DFT results

a-SiO2 with a surface OH coverage of 4.1 per nm², HfCl4 adsorbed on a full inhibitor layer of trimethoxy(phenyl)silane (bound by SiPh(OMe)3 + H* → SiC8H11O2* + CH4O; 2.1 per nm²), less one molecule per cell,, 1.45 nm² supercell / HSE06-D3(BJ)//r²SCAN+rVV10 (remark: not checked against measurements; one patch of a glass that a learned potential made; the reference layer relaxed to a lower form; the slab has a lower form) / energy change on adsorption of the intact molecule (negative if bound): -1.50 eV